DFT results

Au (space group Fm-3m), +3% biaxial strain in the (110) plane
functional: DFT (PBEsol)
electron-phonon resistivity at 300 K: 2.9 μΩ-cm
expt.: unstrained Au (fcc, Fm-3m): resistivity 2.22 μΩ cm (298 K)

hafnium zirconium carbide (HfZrC2) (space group No. 123), 1/1 SL
functional: DFT (PBEsol)
electron-phonon resistivity at 300 K: 15.7 μΩ-cm

hafnium titanium carbide (Hf2TiC3) (space group No. 164), with the lattice vectors of Ta2TiC3
functional: DFT (PBEsol)
electron-phonon resistivity at 300 K: 10.5 μΩ-cm

CrB-type niobium monoboride, uniaxial [010] strain of +0.5%
functional: DFT (PBEsol)
electron-phonon resistivity at 300 K: 9.1 μΩ-cm
expt.: unstrained NbB (Cmcm): resistivity 65 μΩ cm (approximate)